With r2SCAN, we obtain for the perfect 60° dislocation in InAs (F-43m) (Burgers vector 1/2⟨110⟩, line along ⟨110⟩, glide plane (111), core structure: glide set, with a 5/7 ring and a single period, dipole array with cores 21 Å apart) (remark: not checked against measurements; the cell has little or no gap, so it may not be converged) a shortest In-As bond (at the As core) of 2.58 Å, a longest In-As bond (at the As core) of 2.82 Å and a As-As bond length (at the As core) of 2.46 Å.